| Formula | Symmetry | Case | Functional | B_0 [GPa] |
|---|---|---|---|---|
| W2Ru5 | R-3m | - | DFT-PBEsol | 326 |
| Sr2NiAg | P6_3/mmc | cell parameters taken from Sr2NiCu | MACE-MPA-0 (machine-learned potential) | 37 |
| VCrMnGe | F-43m | - | PET-OMat-S (machine-learned potential) | 165 |
| Na3Mg4Y | P4/mmm | - | DFT-r2SCAN | 21 |